Simulation summary

According to PET-OMat-S (machine-learned potential), Sn2Zn (Fm-3m) has a volume of 25.8 Å³ per atom. According to DFT (PBEsol), GaInPSb (P21/m) (in the InAlPSb lattice) has a lowest optical phonon at the zone centre (negative if imaginary) of 17.86 cm⁻¹. At the PET-OMat-S (machine-learned potential) level, ordered In0.5Al0.5Zr3 (P4/mmm) shows a volume of 21.7 Å³ per atom. At the DFT (PBEsol) level, ordered In1.5Al0.5Se3 (R3) shows a lowest optical phonon at the zone centre (negative if imaginary) of 50.38 cm⁻¹.